PBEsol on HSE06 geometries gives a complex of Mg replacing Ga and Cd replacing Ga (MgGa–CdGa) in zinc-blende gallium monophosphide (charge -1, spin 1/2, about Cs symmetry, nucleus: P with 2 Ga at 2.30 to 2.31 Å, 1 Mg at 2.49 Å and 1 Cd at 2.52 Å, with the most spin) (remark: the isotropic part lacks core polarization; in a test radical the isotropic part was over 25% off the all-electron value) an isotropic hfcc a(³¹P) of 45.5 MHz and an axial hyperfine parameter b of phosphorus-31 (with A∥ = a + 2b) of 79.3 MHz.
r²SCAN on HSE06 geometries gives Na replacing In (NaIn) in cubic indium monophosphide in F-43m (charge -1, spin 1/2, about C3v symmetry, nucleus: P with 3 In at 2.50 to 2.51 Å and 1 Na at 2.66 Å, 4.55 Å from the atom with the most spin, mean of 3 alike) (remark: the isotropic part lacks core polarization) an isotropic hfcc a(³¹P) of 15.0 MHz and an axial hyperfine parameter b of phosphorus-31 (with A∥ = a + 2b) of 8.19 MHz.